HSE06 gives Hf on Al's site near the interface of amorphous HfO2 on amorphous Al2O3 (1.1 Å into the amorphous Al2O3 from interface 1, at a site bonded to 5 O) (remark: one site in one model; a metastable level; the glass itself may hold the carrier; this method missed its lab check) a vertical charge transition level above the VBM of amorphous HfO$_2$ (charge 0 → +1) of 3.59 eV, a structural relaxation energy after vertical charging, q = 0 to q = +1 of 1.60 eV and a ΔQ (+1/0) of 5.9 amu^½ Å.
optB88-vdW//rev-vdW-DF2 gives the dissociation of adsorbed CH$_3$CH$_2$I into adsorbed C$_2$H$_5$ and I on PF$_3$-precovered Ru(0001) (2.9 PF$_3$ per nm²) (simulation cell of 1.02 nm² in the surface plane) (remark: the same calculation in rev-vdW-DF2 missed its lab check on clean surfaces' barriers; any barrier to entering the layer is left out) a transition-state energy referenced to the vapour-phase reactant of -1.08 eV.
ωB97M-V/SMD//B3LYP-D4 predicts that the rupture of the Si–N linkage of Si(NH$_2$)F$_2$-NHSiH$_3$, a molecular model of silicon nitride, by HF together with H$_3$PO$_4$ in aqueous medium (explicit solvation by 3 extra waters, 1 molar etchant in preassociated form, associative channel) (remark: this method missed its lab check; no saddle was found, so a constrained structure stands in for it) has a Gibbs free energy difference ΔG at 25 °C of transition state 1 (Si-O formation accompanied by H transfer) with respect to the sum of the isolated reactants of 43.4 kJ mol⁻¹.
RPBE at r2SCAN's lattice gives the $\mathrm{Hf_{Al}}$–$\mathrm{N_{i}}$ complex in AlN (charge +1, C1 but nearly Cs symmetry, local vibrational mode: the only one, mainly a stretch of N-N) (remark: the structure changed as it relaxed) a harmonic frequency of 1248 cm^-1.
PBEsol predicts that the polar Pca2₁ phase of ZrO$_2$ with 6.25 cat.% Sc and Cl on 3.12% of anion sites (cell and ions relaxed to zero stress, single Zr$_{30}$Sc$_2$O$_{62}$Cl$_2$ SQS cell) (remark: not checked against measurements) has a mean optical dielectric constant of 5.55.
rev-vdW-DF2 on r2SCAN+rVV10 geometries gives the reaction Si-O + H2S → Si-SH + H-O of one molecule with one Si-O bond in borophosphosilicate glass with three B and two P to 14 Si (modelled as Si28B6P4O75) (at one 1.66 Å bond picked for a low transition state, with the attacked Si bonded to 4 O, and the leaving O to 1 P and 1 Si at an angle of 123° to the bond) (remark: the same calculation in r2SCAN+rVV10 missed its lab check on reaction energies; the glass is a bond-switching model; other bonds change too; includes a lasting rearrangement of the glass) an energy of reaction from the separated gas molecule and glass, negative when energetically favored of 0.10 eV.
r2SCAN gives an ordered substitutional alloy with Ga occupying 1/16 of the Ge sites in Ge [Fd$\bar{3}$m] (R3m Ge$_{15}$Ga cell, zero net charge, [111] tensile loading, transverse and shear stresses relaxed) an elastic strain energy per atom under a tensile strain of 15% of 172.1 meV per atom, an elastic strain energy per atom under a tensile strain of 17.5% of 222.5 meV per atom, an elastic strain energy per atom under a tensile strain of 18.6% of 246.2 meV per atom, an elastic strain energy per atom under a tensile strain of 20% of 274.0 meV per atom and an elastic strain energy per atom under a tensile strain of 22.5% of 323.8 meV per atom.
r2SCAN molecular dynamics gives the recoil ejection of HfF5 from the surface of rearranged form of amorphous HfO2 with F, then modified (O replaced by 2 F: 5.0 per nm²) (7.741 eV outward recoil normal to the surface applied to all of HfF$_5$ including shared ligands, one trajectory, 2 Hf-F and 4 F-Hf bonds to the surface, Hf 1.82 Å below the highest atom, A = 1.19 nm², T = 0 K) (remark: may be off, as the trajectory didn't conserve energy well; a learned potential made the glass) an increase in potential energy at t = 23.04 fs of 1.54 eV, an increase in potential energy at t = 53.04 fs of 2.92 eV, an increase in potential energy at t = 89.04 fs of 4.47 eV, an increase in potential energy at t = 140.04 fs of 5.38 eV, an increase in potential energy at t = 212.04 fs of 5.11 eV and an increase in potential energy at t = 314.03 fs of 5.41 eV.
HSE06 (relaxed in HSE06) gives one Cl atom replacing one O atom in amorphous Ga-Zn oxide (Ga:Zn atomic ratio 1:2) (O site originally coordinated by Ga (1.92 Å) and three Zn (1.96, 1.99 and 2.09 Å)) (remark: a learned potential made the glass; not checked against measurements; one site in one model; includes a lasting rearrangement of the glass) a Fermi level, counted upwards from the conduction band minimum, at which the ion takes two electrons and parts into a neutral O vacancy and a distant ion (charge +1) of 0.07 eV.
HSE06 predicts that lithium- and tantalum-codoped wurtzite GaN, with 16.7% and 16.7% of cation sites occupied, respectively (no applied stress, one SQS realization with cell contents Ga$_{32}$Li$_8$Ta$_8$N$_{48}$, uniformly poled (one domain)) (remark: not checked against measurements) has a C$_{11}$ of 249 GPa, a C$_{12}$ of 107 GPa, a C$_{13}$ of 79 GPa, a C$_{33}$ of 176 GPa and a C$_{44}$ of 76 GPa.
B3LYP-D4/C-PCM predicts that the fifth transition state in the aqueous cleavage of the Si-N bond of SiF3-NHSiH3 (a cluster model of silicon nitride) by H3PO4 (4 further explicit waters, etchant at 1 mol/L, associative path; at this point: Si-N breaks) has a distance between the central Si and the leaving N of 3.369 Å and an imaginary frequency (absolute value) of 51 cm^-1.
PBE0-D3(BJ)//ωB97X-D3(BJ) gives the gas-phase dissociation PH2(NiPr2) → PH2 + NiPr2 (remark: not checked against measurements) a BDE(0 K) of 2.62 eV.
transition-state theory on rev-vdW-DF2//r2SCAN+rVV10 predicts that the ligand transfer F* + HBr → Br* + HF, which hands Br to a top Li atom (originally bonded to 5 F) on (100) LiF (lateral cell area of 1.18 nm²) (remark: r2SCAN+rVV10 missed its lab check on barriers; a lower path may exist; the saddle may be that of another motion) has a log10 of the reaction rate per free site (s⁻¹) from the gas at 1 Torr and 150 °C of -4.2, a log10 of the reaction rate per free site (s⁻¹) from the gas at 1 Torr and 250 °C of -2.8, a log10 of the reaction rate per free site (s⁻¹) from the gas at 1 Torr and 350 °C of -1.9, a log10 of the unimolecular rate constant in s⁻¹ at 150 °C, adsorbed state to transition state of 3.1, a log10 of the unimolecular rate constant in s⁻¹ at 250 °C, adsorbed state to transition state of 4.9 and a log10 of the unimolecular rate constant in s⁻¹ at 350 °C, adsorbed state to transition state of 6.2.
r2SCAN + T-matrix and Boltzmann transport gives the Ga vacancy in GaSb (-3 charge state, 1 × 10²⁰ defects per cm³, excluding phonon scattering by free carriers) (remark: this method missed its lab check on dopants that give free carriers; the defect's scattering is probably a little low; a lower structure may have been missed; this charge state may not be the stable one) a phonon thermal conductivity at 300 K with mean free paths limited to 20 nm by boundary scattering of 2.98 W/(m K), a phonon thermal conductivity at 300 K with mean free paths limited to 100 nm by boundary scattering of 5.07 W/(m K) and a phonon thermal conductivity at 300 K with mean free paths limited to 1000 nm by boundary scattering of 8.25 W/(m K).
HSE06 gives polar o-ZrO$_2$ co-doped on the cation sublattice with Sc (6.25%) and W (3.12%) (no applied stress, random alloy modelled by one Zr$_{29}$Sc$_2$WO$_{64}$ SQS, single-domain, axis convention: 1 the longest axis, 3 parallel to P on the fluorite-referenced branch) (remark: not checked against measurements) an e33 piezoelectric coefficient of -1.67 C m⁻², an e31 piezoelectric coefficient of -2.66 C m⁻², an e32 piezoelectric coefficient of -2.02 C m⁻², an e15 piezoelectric coefficient of -0.41 C m⁻² and an e24 piezoelectric coefficient of 0.59 C m⁻².
optB88-vdW//rev-vdW-DF2 gives cyclo[C(CH$_3$)CH$_2$CH$_2$CH$_2$CH$_2$]* → cyclo[C(CH$_3$)CH$_2$CH$_2$CH$_2$CH]* + H* on the Sc/Si-terminated ScSi(010) surface (axes c < a < b) (remark: not checked against measurements) a reaction energy with each species adsorbed separately of 0.17 eV.
harmonic transition-state theory on optB88-vdW//rev-vdW-DF2 gives the reaction SiCl* → Cl* + Si* on Si-terminated NbSi2(10-12) precovered with 3.9 N per nm² (simulation cell of 1.53 nm² in the surface plane) (remark: the same calculation in rev-vdW-DF2 missed its lab check on clean surfaces' barriers; the surface itself rearranges; the layer rearranges into a lower form than its reference; the layer has a lower arrangement that the search missed; the search may have missed a lower arrangement of the layer) a log10 of the reverse rate constant in s⁻¹ at 300 °C, per site at unit coverages of 9.3.
HSE06 on r2SCAN geometries predicts that a Ga atom (bonded to 4 O; 3.74 Å from the defect) at an O vacancy (charge 0; the missing O was bonded to 3 Ga and 1 Zn; nearest metals Ga at 1.4 Å, Ga at 1.8 Å, Zn at 2.6 Å, Ga at 2.8 Å and Ga at 3.5 Å) in a-Ga-Zn-O (cation ratio Ga:Zn = 5:1) (remark: such values missed their lab check; a learned potential made the glass; includes a lasting rearrangement of the glass) has a nuclear quadrupole coupling constant C_Q of ⁷¹Ga of -23.1 MHz.
HSE06 gives the $\mathrm{C_{Si}}$–$\mathrm{N_{C}}$ complex in 4H-SiC [P6$_3$mc] (4H polytype, charge 0, spin 1/2, on the hexagonal site of C and the quasi-cubic site of Si, about Cs symmetry, nucleus: Si with 4 C at 1.87 to 1.90 Å, 2.66 Å from the atom with the most spin, mean of 2 alike) (remark: the isotropic part lacks core polarization) a Si-29 contact hyperfine constant of -69.0 MHz and a silicon-29 dipolar hyperfine coupling constant (A∥ − A$_{iso}$)/2 of -3.76 MHz.
r2SCAN+rVV10 gives HF-adsorbed β-Si$_3$N$_4$(0001) (rearranged, initially clean, 1.3 molecules/nm²) (lateral cell area of 1.50 nm²) an E$_{VBM}$ − E$_{vac}$ for the upper half of the slab of -6.05 eV and a CBM of the slab's upper half vs. vacuum of -2.79 eV.
DLPNO-CCSD(T)/CBS//B3LYP-D4 plus ωB97M-V/SMD solvation gives the H$_3$PO$_4$-aided aqueous reaction of water with the SiO$_2$ model cluster SiF$_3$-OSiH$_3$ that breaks the Si–O bond (3 extra explicit H2O, [etchant] = 1 M, associative pathway) (remark: this method missed its lab check) a Gibbs energy ΔG of the post-reactive complex relative to the reactants at infinite separation (25 °C) of 34.1 kJ mol⁻¹.
r2SCAN with HSE06 band edges predicts that the $\mathrm{Si_{P}}$ defect in ordered In$_{0.5}$Al$_{0.5}$P [P$\bar{4}$m2] (under the most favourable growth conditions for the dopant, Δμ_Si = 0 eV and Δμ_P = -0.76 eV relative to the elemental phases) (remark: not converged with the cell's size; not checked against measurements) has an energy of formation for net charge +1 with the electron chemical potential at the VBM of 1.56 eV.
ωB97M-V/SMD//B3LYP-D4 predicts that aqueous-phase W–O bond scission via O-attack of NH$_2$OH on the WO$_3$ model cluster WO$_2$(OH)-OWO$_2$OH (microsolvated by 3 extra waters, 1 mol/L etchant, metal binds the entering ligand first) (remark: this method missed its lab check; the metal has fewer neighbors than in many solids, so may react far more easily than its film; the metal may hold too few waters; ωB97M-V's barriers on metals are below measured ones; forms with a further bridge, which can be much lower, were left out) has a ΔG‡(25 °C, largest rise from reactants or any earlier minimum) of 41.8 kJ mol⁻¹ and a lg(k/s⁻¹) per bond from Eyring theory at 25 °C and c(etchant) = 1 mol/L of 5.5.
LAK with a full core hole on r2SCAN geometries gives an O atom (neighbours In at 2.14 Å (which has 6 O), In at 2.14 Å (5 O), Zn at 2.15 Å (5 O), In at 2.25 Å (6 O)) in a-In-Zn-O (cation ratio In:Zn = 5:1) (defect-free quenched configuration #6, spectral broadening 1 eV, measured ZnO peak used as the energy calibration standard) (remark: not checked against measurements; a learned potential made the glass) an O K-edge absorption cross section at the 1st of 3 peaks of 0.92 Mb, an absolute height of the 2nd of 3 peaks in the oxygen K-edge absorption spectrum of 0.75 Mb and an O K-edge XANES intensity at the top of peak 3 of 3 (as a cross section) of 0.33 Mb.